Simulation summary

atomic Cl adsorbed on Ru/Si-terminated CsCl-type RuSi(110) precovered with 6.2 CO per nm², 0.97 nm² surface supercell by rev-vdW-DF2 (remark: the surface itself rearranges) -> shortest Cl–Si bond length between adsorbate and surface 2.13 Å
Cl(ads) on CoSi2(111) (Si termination, I precoverage 6.3 nm⁻²), 1.12 nm² surface supercell by rev-vdW-DF2 (remark: the layer has a lower arrangement that the search missed) -> shortest Cl–Si bond length between adsorbate and surface 2.16 Å, shortest Cl–Co bond length between adsorbate and surface 2.40 Å